Calculated properties

Tl$_{3}$Cr$_{2}$PaSe$_{6}$ [C2/m] by r2SCAN+rVV10 → mean Bader charge (Tl) 0.49 e, mean Bader charge (Cr) 1.16 e, mean Bader charge (Pa) 2.11 e, mean Bader charge (Se) -0.99 e
C$_{15}$H$_{16}$N$_{2}$O$_{5}$ [P2$_{1}$] by r2SCAN+rVV10 → mean Bader charge (C) 0.17 e, mean Bader charge (H) 0.19 e, mean Bader charge (O) -0.96 e, mean Bader charge (N) -0.42 e
cesium hexafluororhenate(IV) [P$\bar{3}$m1] by DFT-r2SCAN → mean Bader charge (Cs) 0.94 e, mean Bader charge (Re) 2.51 e, mean Bader charge (F) -0.73 e
LiCuZrS3 [P21/m] by DFT-r2SCAN → mean Bader charge (Li) 0.90 e, mean Bader charge (Cu) 0.41 e, mean Bader charge (Zr) 2.13 e, mean Bader charge (S) -1.15 e
HfIr$_{3}$B$_{4}$ [P6$_{3}$/m] by DFT-r2SCAN → mean Bader charge (Hf) 1.97 e, mean Bader charge (Ir) -0.69 e, mean Bader charge (B) 0.03 e
SrZn$_{6}$Si$_{2}$ [P4/mmm] by DFT-r2SCAN → mean Bader charge (Sr) 1.33 e, mean Bader charge (Zn) 0.02 e, mean Bader charge (Si) -0.73 e
LaCo$_{2}$SiP [I4mm] by DFT-r2SCAN → mean Bader charge (La) 1.53 e, mean Bader charge (Co) -0.23 e, mean Bader charge (Si) -0.14 e, mean Bader charge (P) -0.92 e
Ba8Sb3AsBr4 [R-3m, No. 166] by r2SCAN+rVV10 → mean Bader charge (Ba) 1.36 e, mean Bader charge (Sb) -1.83 e, mean Bader charge (As) -1.89 e, mean Bader charge (Br) -0.87 e